Calculated properties

CH₃CHCH on the (0001) surface of ruthenium | RPBE//rev-vdW-DF2 (remark: the same calculation in rev-vdW-DF2 missed its lab check) | reaction energy of formation from gaseous CH₄ and gaseous H₂: 2.80 eV
quartz-type germanium oxide, H at an interstitial site, charge 0, spin 1/2, about C1 symmetry, nucleus: Ge with 3 O at 1.78 to 1.82 Å, with the most spin | HSE06 (remark: this charge is never the stable one) | N↑ − N↓ in the atom's Voronoi cell: 0.470 electrons | s-orbital spin population in the atom's PAW sphere: 0.225 electrons | integrated p spin density inside the atomic PAW sphere: 0.135 electrons | d-orbital spin population in the atom's PAW sphere: 0.005 electrons